{"formula": "SrLa2IrO6", "sg": "P2_1/c, monoclinic", "xc": "r²SCAN", "electron effective mass m_e* along the b direction [m0]": 5.2, "m_e* (15° from a*) [m0]": 22}
{"formula": "Mn3Fe2W(PO4)6", "sg": "P1", "xc": "r²SCAN+U", "electron effective mass in a direction tilted 8 degrees from the c axis [m0]": 4.9, "m_e* (14° from a*) [m0]": 22}